According to PBEsol on rescaled r2SCAN geometries, fluorine trapped by the titanium vacancy in TiAl (space group P4/mmm) (F coordinated by 4 Ti, one Al displaced from its lattice site onto the Ti sublattice, vacancy formation energy included, F from HF releasing H₂, elemental Ti reference) (remark: not checked against measurements; run without spin, though r2SCAN would give the crystal moments) has an E_sol (no ZPE) of 1.73 eV and an energy of dissolution (r2SCAN ZPVE included) of 1.67 eV.
At the rev-vdW-DF2 on r2SCAN+rVV10 geometries level, one HCl molecule in amorphous Si-O-C network in which 9% of the atoms are C and none are H (model stoichiometry Si₄₂C₁₀O₆₄) (lowest-energy site in one cell, centered 2.96 Å from the nearest atom of the pristine glass, shortest contact H–O 1.70 Å) (remark: not checked against measurements; the glass is a bond-switching model; for the intact gas, which may also react with the glass) shows an incorporation energy relative to the isolated gas species (negative if bound) of -0.51 eV.
At the r2SCAN+rVV10 on r2SCAN geometries level, an excess Zn atom dissolved in P-doped SiO2 glass with P:Si of 1:8 (charge q = +2, E_F − E_VBM = E_g/2, mean of the per-cell minimum-energy sites) (remark: not checked against measurements; the glass is a bond-switching model) shows a formation energy in the Zn-rich limit (bulk Zn reference) of 1.98 eV and a solution energy with a gas-phase Zn atom as reference of 0.30 eV.
According to r²SCAN, Na on Sc's site in Al3Sc (space group Pm-3m) (rich limits set by the pure elements or spontaneous vacancies, ignoring other compounds) (remark: not checked against measurements) has a Na impurity formation energy in the Al-rich limit, referenced to bulk Na of 0.63 eV and a Na impurity formation energy in the Sc-rich limit, referenced to bulk Na of 2.60 eV.
According to r2SCAN+rVV10 on r2SCAN geometries, Cu_i in amorphous Ga₂O₃ (charge q = +2, E_F − E_VBM = E_g/2, mean of the per-cell minimum-energy sites) (remark: not checked against measurements; a learned potential made the glass; the glass settled further in some cells) has a formation energy in the Cu-rich limit (bulk Cu reference) of -0.95 eV and a solution energy with a gas-phase Cu atom as reference of -5.08 eV.
According to rev-vdW-DF2 on r2SCAN+rVV10 geometries, one triplet O2 molecule in low-k organosilicate glass (SiCOH) with a 1:1 CH3:Si ratio (Si₂₂C₂₂O₃₃H₆₆ supercell) (lowest-energy site in one cell, centered 1.1 Å from the nearest atom of the pristine glass, shortest contact O–H 2.60 Å) (remark: not checked against measurements; the glass is a bond-switching model; the search can miss sites where the gas takes an electron or reacts) has an incorporation energy relative to the isolated gas species (negative if bound) of -0.15 eV.
At the r2SCAN+rVV10 on r2SCAN geometries level, an extra Bi atom in organosilicate glass (SiCOH) with CH2 as a quarter of its bridges (charge -1, Fermi level at mid-gap, mean over cells' lowest sites) (remark: not checked against measurements; the glass is a bond-switching model) shows a formation energy in the Bi-rich limit (bulk Bi reference) of 3.58 eV and a solution energy with a gas-phase Bi atom as reference of 1.03 eV.
At the r²SCAN level, substitutional zinc on the aluminum site in RuAl (space group Pm-3m) (remark: not checked against measurements) shows a solution energy of Zn relative to bulk Zn and bulk Al of 1.74 eV.
According to r2SCAN+rVV10 on r2SCAN geometries, La interstitial in amorphous SiOCN with an H content of 11% (charge state 0, averaged over the lowest-energy site in each cell) (remark: not checked against measurements; the glass is a bond-switching model; charge or spin leaves the guest in some cells) has a formation energy in the La-rich limit (bulk La reference) of -1.73 eV and a solution energy with a gas-phase La atom as reference of -5.94 eV.
At the optB86b-vdW on r2SCAN geometries level, substitutional cobalt on the tantalum site in TiTaN₂ (space group I4₁/amd) (ordered alloy) (remark: not checked against measurements) shows a solution energy of Co relative to bulk Co and bulk Ta of 2.50 eV.